ωB97M-V/C-PCM//B3LYP-D4 predicts that H2O2-mediated In-N cleavage of cluster In(OH)2(H2O)-NHIn(OH)2(H2O) (modelling InN) in aqueous solution, O-O bond kept (3 additional explicit water molecules, 1 M etchant, pathway in which the metal first binds the incoming group) (remark: this method missed its lab check; the metal has fewer neighbors than in many solids, so may react far more easily than its film; the metal may hold too few waters; ωB97M-V's barriers on metals are below measured ones; forms with a further bridge, which can be much lower, were left out) has an effective activation Gibbs energy at 25 °C (maximum rise above the lowest preceding minimum, reactants included) of 59.2 kJ/mol and a log10 of the reaction rate per bond in 1/s from the Eyring equation at 25 °C with 1 M etchant of 2.4.
ωB97M-V/C-PCM//B3LYP-D4 predicts that the aqueous TaO(OH)2-OTaO(OH)2 + H3PO4 reaction (Ta–O cleavage, Ta2O5 cluster model) (1 further explicit water, etchant at 1 mol/L, an alternative to the lowest path found, a path on which the metal first binds the new group) (remark: this method missed its lab check; the metal has fewer neighbors than in many solids, so may react far more easily than its film; the metal may hold too few waters; ωB97M-V's barriers on metals are below measured ones; forms with a further bridge, which can be much lower, were left out) has an effective activation Gibbs energy at 25 °C (maximum rise above the lowest preceding minimum, reactants included) of 90.2 kJ/mol.
ωB97M-V/SMD//B3LYP-D4 predicts that the bond-cleaving attack of HF, accompanied by H3PO4, on the Si–N bond of the Si3N4 cluster model Si(NH2)3-NH2 in water (3 additional explicit waters, 1 M preassociated etchant, second alternative path, associative mechanism) (remark: this method missed its lab check; rough, as a constrained structure stands in for a saddle; ωB97M-V's Si-N barriers are far below those from measured etch rates) has an effective activation Gibbs energy at 25 °C (maximum rise above the lowest preceding minimum, reactants included) of 48.1 kJ/mol.
PBE0-D3(BJ)/SMD//B3LYP-D4 gives Ge–Ge oxidation in Ge(OH)3–GeH3 (Ge cluster model) by ClO⁻(aq) (extra explicit H2O: 3, etchant: 1 mol/L, mechanism: one-step oxidation) (remark: this method missed its lab check; only the oxidant's O transfer was searched, and its Cl transfer may be much faster; ωB97M-V's barriers for Ge and SiGe are far above those from measured etch rates) an effective activation Gibbs energy at 25 °C (maximum rise above the lowest preceding minimum, reactants included) of 67.6 kJ/mol and a log10 of the reaction rate per bond in 1/s from the Eyring equation at 25 °C with 1 M etchant of 1.0.
ωB97M-V/SMD//B3LYP-D4 predicts that H3PO4-mediated Ge–O cleavage of Ge(OH)3-OSiH3 in water (cluster model for the oxide of SiGe) (etchant conc. 1 M, 2 added explicit waters, 2nd alternate to the lowest path located, associative type) (remark: this method missed its lab check) has an effective activation Gibbs energy at 25 °C (maximum rise above the lowest preceding minimum, reactants included) of 50.8 kJ/mol.
ωB97M-V/C-PCM//B3LYP-D4 gives the aqueous cleavage of the Si-Si bond of SiF-Si at a corner of a ten-atom cage cut from silicon and capped with H, as on a (111) face (a cluster model of silicon) by acid hydrolysis with H3O⁺ (3 extra explicit H2O, [etchant] = 1 M, associative pathway) (remark: this method missed its lab check; rough, as its top isn't a saddle; a lower path may exist; probably too high, as the hydronium must stay beside the bond) an effective activation Gibbs energy at 25 °C (maximum rise above the lowest preceding minimum, reactants included) of 193.2 kJ/mol and a log10 of the reaction rate per bond in 1/s from the Eyring equation at 25 °C with 1 M etchant of -21.1.
PBE0-D3(BJ)/SMD//B3LYP-D4 predicts that the Si–C bond-breaking reaction between H2O and the organosilicate low-k model compound Si(OH)3-CH3 in the aqueous phase (without additional explicit water molecules, etchant 1 mol L⁻¹, direct path (no adduct)) (remark: this method missed its lab check) has an effective activation Gibbs energy at 25 °C (maximum rise above the lowest preceding minimum, reactants included) of 202.5 kJ/mol and a log10 of the pseudo-first-order Eyring rate constant per bond in s⁻¹ at 25 °C in pure water of -22.7.
LC-ωPBE-D3(BJ)/SMD//B3LYP-D4 gives the aqueous cleavage of the In-N bond of InF2(H2O)-NHIn(OH)2(H2O) (a cluster model of InN) by acid hydrolysis with H3O⁺ (3 further explicit waters, etchant at 1 mol/L, hydrolysis) (remark: this method missed its lab check; the metal has fewer neighbors than in many solids, so may react far more easily than its film; the metal may hold too few waters; ωB97M-V's barriers on metals are below measured ones; forms with a further bridge, which can be much lower, were left out) an effective activation Gibbs energy at 25 °C (maximum rise above the lowest preceding minimum, reactants included) of 77.8 kJ/mol and a log10 of the reaction rate per bond in 1/s from the Eyring equation at 25 °C with 1 M etchant of -0.8.